DFT results

With GGA-PBEsol, we obtain for Pd5Sn2 (P4/mmm) a lowest optical phonon frequency at Γ (imaginary shown as negative) of 93.89 cm^-1. With r2SCAN+D3(BJ), we obtain for W3VSe8 (P-6m2) (-1.6% biaxial strain in the (10-10) plane) a net magnetization of 0.08 Bohr magnetons per atom. Calculations on Li₂SnF₆ (lithium hexafluorostannate) (#150) (+2% biaxial strain in the (10-10) plane) with RS-DDH yield a computed smallest direct gap of 11.10 eV. Calculations on CaRh3Si2 (P6/mmm) with PBEsol+DMFT yield a largest screened d-shell local moment in the paramagnetic phase of 0.014 Bohr magnetons, an instantaneous d-shell moment (maximum over sites) of 1.105 Bohr magnetons and a quasiparticle mass renormalization of 1.059.